First-principles data

Bi2O2Se in I4/mmm, (100) surface, 3.9 Å film | DFT-LDA | ionization potential: 5.16 eV [experiment: Bi2O2Se (I4/mmm): ionisation energy 5.1 eV (n-type, valence band level)]
ordered Mg$_{0.25}$Zn$_{0.75}$O(010) surface in Cm, film 6.5 angstroms in thickness | GGA-PBEsol | ionization potential: 5.94 eV
coloradoite (HgTe), (110)-oriented surface, film 13.8 angstroms in thickness | GGA-PBEsol | ionization potential: 4.83 eV [experiment: HgTe (F-43m): ionisation energy 5.5 eV (photoelectric threshold)]
InGaAl₂Sb₄ in No. 8, (010) surface, d_slab = 11.0 Å | LAK | ionization potential: 4.82 eV